{"formula": "orthorhombic BaH2At", "sg": "Fmmm, #69", "xc": "r2SCAN shifted to the HSE06 gap with spin–orbit coupling", "photon energy at which the direct absorption coefficient reaches 1 μm⁻¹ [eV]": 3.80, "calculated absorption onset relative to the band gap [eV]": 0.51, "photon energy at which the direct absorption coefficient reaches 10 μm⁻¹ [eV]": 4.04, "linear absorption coefficient (direct transitions, 589 nm) [per μm]": 0.00, "ideal solar cell efficiency η (thickness L = 0.5 μm, direct absorption) [%]": 0.4}
{"formula": "cubic MgFeRh2 intermetallic", "sg": "Fm-3m, #225", "xc": "DFT-r2SCAN", "ε_1 at 633 nm": 2.6, "imaginary dielectric function ε_2(633 nm)": 31}
{"formula": "hexagonal Zr4AlC2Bi", "sg": "P-6m2, #187", "xc": "DFT-r2SCAN", "bare plasma frequency ω_pl [eV]": 4.08, "rms Fermi velocity ⟨v_F²⟩^(1/2) [×10⁵ m/s]": 6.46, "product of electrical resistivity ρ and carrier mean free path λ [×10⁻¹⁶ Ω m²]": 19.7, "plasma frequency along the direction where it is lowest [eV]": 1.55, "largest principal value of ω_p [eV]": 4.87, "product of bulk resistivity and mean free path (ρ_0λ) along the optimal axis [×10⁻¹⁶ Ω m²]": 14.0}
{"formula": "orthorhombic La3Ir2Ga3 intermetallic", "sg": "Cmcm, #63", "xc": "DFT-r2SCAN", "La 5d orbital occupancy per atom": 2.1, "La 5d-band center vs. E_F (occupied states) [eV]": -2.29, "La 4f orbital occupancy per atom": 0.2, "La 4f-band center vs. E_F (occupied states) [eV]": -1.62, "Ir 5d orbital occupancy per atom": 8.0, "Ir 5d-band center vs. E_F (occupied states) [eV]": -2.59}
{"formula": "hexagonal PdPtZn3Sn2 intermetallic", "sg": "P63/mmc, #194", "xc": "DFT-r2SCAN", "ε_1 at 633 nm": -8.8, "imaginary dielectric function ε_2(633 nm)": 18}
{"formula": "ScP3O9", "sg": "Cc", "xc": "DFT-r2SCAN", "electron effective mass m_n* (density of states) [m0]": 6.7, "effective density of states in the conduction band at 300 K [per cm³]": 4.4e+20, "energy difference between the first and second conduction bands [eV]": 0.02, "hole effective mass m_h* [m0]": 5.7, "hole density-of-states effective mass [m0]": 8.7, "effective density of states in the valence band at 300 K [per cm³]": 6.5e+20}
{"formula": "orthorhombic zirconium palladium nitride Zr4PdN2", "sg": "Cmcm, #63", "xc": "DFT-r2SCAN", "unscreened free-carrier plasma energy ħω_p [eV]": 3.31, "minimum unscreened plasma energy over polarizations [eV]": 2.25, "lowest-energy plasmon [eV]": 15.11, "absorptance averaged over the solar spectrum in the opaque limit [%]": 45, "visible transmittance T_vis at a film thickness of 10 nm [%]": 30, "hyperbolic bandwidth [eV]": 0.00}
{"formula": "orthorhombic V2W3Cr intermetallic", "sg": "Cmmm, #65", "xc": "DFT-r2SCAN", "nearest-neighbour bond length d(W–Cr) [Å]": 2.62, "nearest-neighbour bond length d(V–W) [Å]": 2.63}
{"formula": "orthorhombic strontium phosphide Sr5P4", "sg": "Cmce, #64", "xc": "r2SCAN+rVV10", "modulus of rigidity (G) [GPa]": 28.8, "Young's modulus (Y) [GPa]": 71.9, "Poisson ratio": 0.25, "crystallographic density D_x [g/cm^3]": 3.77, "B [GPa]": 47.4, "universal anisotropy factor A_U": 0.46}
{"formula": "rhombohedral cesium platinum sulfide CsPt2S3", "sg": "R-3m, #166", "xc": "r2SCAN+rVV10", "compression modulus [GPa]": 39}
{"formula": "hexagonal YSc3Mg3 intermetallic", "sg": "P63/m, #176", "xc": "DFT-r2SCAN", "average atomic basin volume of yttrium from Bader analysis [Å³]": 28.3, "average atomic basin volume of scandium from Bader analysis [Å³]": 25.3, "average atomic basin volume of magnesium from Bader analysis [Å³]": 23.4}
{"formula": "BiCrO4Cl", "sg": "C2/m", "xc": "DFT-r2SCAN", "remark": "elastically unstable", "stiffness matrix element C11 [GPa]": 81.1, "stiffness matrix element C12 [GPa]": 16.3, "stiffness matrix element C13 [GPa]": 29.0, "stiffness matrix element C22 [GPa]": 155, "stiffness matrix element C23 [GPa]": 20.5, "stiffness matrix element C33 [GPa]": 96.6}
{"formula": "Mn3Se2S2", "sg": "P-1", "xc": "DFT-r2SCAN", "d(log moment)/d(log volume)": 0.28, "B [GPa]": 45.8}
{"formula": "monoclinic gallium protactinium bromide GaPaBr6", "sg": "C2/m, #12", "xc": "r2SCAN+rVV10 shifted to the HSE06 gap", "index of refraction along b at a wavelength of 589 nm": 2.06, "n(589 nm) nearly ⊥ ab": 2.27, "refractive index for 589 nm light polarised at an angle of 6° to the a-axis": 2.31}
{"formula": "orthorhombic ordered SnTe0.5Se0.5", "sg": "Pmc21, #26", "xc": "r2SCAN+rVV10", "calculated E_gap [eV]": 0.66}
{"formula": "hexagonal vanadium ruthenium nitride V2RuN", "sg": "P63/mmc, #194", "xc": "DFT-r2SCAN", "nearest-neighbour bond length d(V–N) [Å]": 1.98, "nearest-neighbour bond length d(V–Ru) [Å]": 2.65}
{"formula": "monoclinic lanthanum ruthenium iridium chloride La6RuIr2Cl3", "sg": "C2/m, #12", "xc": "r2SCAN+rVV10", "wavelength of the reflectance dip [nm]": 550, "reflectivity at the dip wavelength [%]": 30}
{"formula": "Sm-type holmium", "xc": "DFT-r2SCAN", "stiffness matrix element C11 [GPa]": 86.3, "stiffness matrix element C12 [GPa]": 26.7, "stiffness matrix element C13 [GPa]": 17.4, "stiffness matrix element C33 [GPa]": 89.7, "stiffness matrix element C44 [GPa]": 26.8, "stiffness matrix element C14 [GPa]": 5.1}
{"formula": "orthorhombic rubidium chromium arsenide Rb2CrAs2", "sg": "Ibam, #72", "xc": "r2SCAN+rVV10", "Rb 4p orbital occupancy per atom": 6.0, "Rb 4p-band center vs. E_F (occupied states) [eV]": -12.33, "Cr 3d orbital occupancy per atom": 4.9, "Cr 3d-band center vs. E_F (occupied states) [eV]": -2.32, "As 4s orbital occupancy per atom": 1.7, "As 4s-band center vs. E_F (occupied states) [eV]": -10.37}
{"formula": "YSc2Ag2", "sg": "Cmcm", "xc": "DFT-r2SCAN", "average atomic basin volume of yttrium from Bader analysis [Å³]": 18.1, "average atomic basin volume of scandium from Bader analysis [Å³]": 15.7, "average atomic basin volume of silver from Bader analysis [Å³]": 30.2}
{"formula": "orthorhombic scandium iron boride Sc3FeB7", "sg": "Cmcm, #63", "xc": "DFT-r2SCAN", "saturation magnetization [T]": 0.041, "spin polarization ratio at the Fermi level [%]": 13}
{"formula": "rhombohedral yttrium gold aluminum germanide Y2AuAl6Ge4", "sg": "R-3m, #166", "xc": "DFT-r2SCAN", "modulus of rigidity (G) [GPa]": 50.3, "Young's modulus (Y) [GPa]": 126, "Poisson ratio": 0.26, "crystallographic density D_x [g/cm^3]": 5.25, "B [GPa]": 86.8, "universal anisotropy factor A_U": 0.28}
{"formula": "orthorhombic lanthanum zinc silicide La2Zn3Si", "sg": "Fmmm, #69", "xc": "DFT-r2SCAN", "principal component of the electric field gradient at the silicon site [×10²¹ V/m²]": -0.72, "(V_xx − V_yy)/V_zz at the Si site": 0.29}
{"formula": "tetragonal NbMnPt6 intermetallic", "sg": "P4/mmm, #123", "xc": "DFT-r2SCAN", "bare plasma frequency ω_pl [eV]": 3.45, "rms Fermi velocity ⟨v_F²⟩^(1/2) [×10⁵ m/s]": 3.77, "product of electrical resistivity ρ and carrier mean free path λ [×10⁻¹⁶ Ω m²]": 17.8, "plasma frequency along the direction where it is lowest [eV]": 3.18, "largest principal value of ω_p [eV]": 3.58, "product of bulk resistivity and mean free path (ρ_0λ) along the optimal axis [×10⁻¹⁶ Ω m²]": 17.1}